DFT results

| crystal | case | method | remark | energy change ΔE [meV/Å^2] | change in electrostatic potential discontinuity (vacuum above the slab minus vacuum below it) [V] |
|---|---|---|---|---|---|
| monolayer boron phosphide on a polar monolayer of α-In2Se3-type Ga2Se3 | 2×2 on √3×√3 cells, rotated by 30°, the polar layer strained to fit, as the polar layer's dipole switches from away from boron phosphide to toward it | HSE06-D3(BJ) on r2SCAN+rVV10 geometries | not checked against measurements | 1.01 | 2.662 |